First-principles data

compound & space group & case & functional & remark & surface energy [J/m2] \\
\hline
Bi₃SbSe₆(010) slab & No. 11 & 4.1 Å slab & N12 & doubtful: it includes the strain energy of another functional's geometry & 0.11 \\
BaNiGa₃ intermetallic & No. 107 & (100) slab, 6.6 Å slab & r2SCAN+rVV10 & doubtful: it includes the strain energy of another functional's geometry & 0.99 \\
TiTa₂WN₄ (titanium tantalum tungsten nitride) & No. 156 & (112̄0) slab, 4.3 Å slab & DFT-PBEsol & - & 3.21 \\
Rb2PdH4 & I4/mmm & (100) surface, 12.0 Å film & DFT-HSE06 & - & 0.21 \\